{"formula": "gas-phase oxidative addition NbHCp2 + SiH4 → NbH2(SiH3)Cp2", "xc": "ωB97M-V on a saddle from the learned potential OrbMol-v2", "remark": "not checked against measurements; DFT didn't confirm this saddle", "ZPE-uncorrected energy of TS 1 of 2 relative to separated reactants, triplet path [kJ/mol]": 103.7, "ZPE-uncorrected energy of TS 2 of 2 relative to separated reactants, triplet path [kJ/mol]": 123.6}
{"formula": "oxidative addition Ru(tmm)(CO)2(g) + PH3(g) → RuH(PH2)(tmm)(CO)2(g)", "case": "tmm: trimethylenemethane", "xc": "ωB97M-V on a saddle from the learned potential OrbMol-v2", "remark": "not checked against measurements; DFT didn't confirm this saddle", "transition-state electronic energy relative to the separated reactants, triplet path [kJ/mol]": 107.1}
{"formula": "metathesis reaction Ga(C2H5)3 + In(CH3)3 → Ga(C2H5)2(CH3) + In(C2H5)(CH3)2 in the gas phase", "xc": "r2SCAN-D4 on a saddle from the learned potential OrbMol-v2", "remark": "not checked against measurements; DFT didn't confirm this saddle", "relative electronic energy ΔE of the singlet TS (separated reactants as zero) [kJ/mol]": -49.7}
{"formula": "the gas-phase oxidative addition CoCl2 + HI → CoHCl2I", "xc": "r2SCAN-D4 on a saddle from the learned potential OrbMol-v2", "remark": "not checked against measurements; DFT didn't confirm this saddle", "transition-state electronic energy relative to the separated reactants (quartet path) [kJ/mol]": 72.2}